Calculated properties

| Formula | Symmetry | Theory | K_0 [GPa] |
|---|---|---|---|
| ZnZr2WO8 | P-1 | DFT (r2SCAN) | 181 |
| cobalt nickel silicide (CoNiSi4) | P4/mmm, tetragonal | DFT-PBEsol | 183 |
| Li3Ti3Ta2Co5Ge5 | C2 | r2SCAN+rVV10 | 173 |
| LiNiAsO4 | P4122 | r2SCAN+U | 143 |